PBE0 gives CuMgF4 [P2_1/c] a calculated energy band gap of 5.52 eV.
B1WC gives Al2InP2As [P3m1] ((10-10) biaxial strain, ε = +3%) a calculated energy band gap of 1.25 eV.